Calculated properties

With DFT-PBEsol, we obtain for the (100) face of Ru₂SmGe₂ (No. 139) (4.2 Å slab) (remark: doubtful) a density of states within about 0.2 eV of the Fermi level of 2.453 states/eV per atom, a spin polarisation near the Fermi level of 63.22 % and a largest spin moment on one atom of 5.406 μB.
Calculations on the (100) face of Ti₂Si (No. 140) (6.1 Å slab) with DFT-r2SCAN yield a density of states within about 0.2 eV of the Fermi level of 0.883 states/eV per atom.
With DFT-PBEsol, we obtain for ZnAgMg₂Ba (No. 107) a density of states within about 0.2 eV of the Fermi level of 0.703 states/eV per atom, a shear modulus (Hill average) of 9.34 GPa, a Young's modulus (Hill average) of 25.92 GPa, an elastic constant C11 of 41.65 GPa, an elastic constant C12 of 37.05 GPa and an elastic constant C13 of 34.45 GPa.
With DFT-PBEsol, we obtain for the (110) surface of MgTiAu4 (P4/mmm) (9.6 Å film) a density of states within about 0.2 eV of the Fermi level of 0.786 states/eV per atom.